DFT results

* AlTi4 in I4/m, in the Zr4Al lattice: HSE06 density of electronic states g(E) within roughly 0.2 eV on either side of the Fermi level 0.616 states/eV per atom, DOS spin polarization near E_F -11.10 %, maximum local spin moment 0.584 μB
* LiCuPt2 in Fm-3m: PBEsol density of electronic states g(E) within roughly 0.2 eV on either side of the Fermi level 0.772 states/eV per atom, average band velocity magnitude at E_F 3.668 10⁵ m/s, Voigt–Reuss–Hill shear modulus 43.46 GPa, VRH Young's modulus 120.5 GPa, stiffness matrix element C11 188.9 GPa, stiffness matrix element C12 169.9 GPa
* D03 triiron aluminide: LDA+SOC density of electronic states g(E) within roughly 0.2 eV on either side of the Fermi level 1.095 states/eV per atom, maximum local spin moment 2.181 μB, largest single-atom μ_orb (magnitude) 0.047 μB; vs measured: ordered moment 2.18 μB (DO3, for Fe, 300 K, Fe_II site, spin moment, corrected to perfect atomic order)
* AlBr2I in P63/mmc: MGGAC density of electronic states g(E) within roughly 0.2 eV on either side of the Fermi level 0.748 states/eV per atom